DFT results

Task: estimate the DFT (PBEsol) result for the band of the O-H stretch of hydrogen-bonded OH bonded to Si (the lower in wavenumber of 2 such; one mode per cell) at the reacting site after the step O-HfCl3* + glycol → O-HfCl2(OCH2CH2OH)* + HCl (earlier: HfCl4 binds at O-H and loses Cl as HCl) on hydroxylated (101) face of α-cristobalite SiO₂ with 4.9 OH nm⁻² present as single silanols (1.6 nm² supercell) (remark: such values missed their lab check in r2SCAN+rVV10; another conformer than in r2SCAN+rVV10; the product may have lower forms).
Answer: harmonic wavenumber 2982 cm-1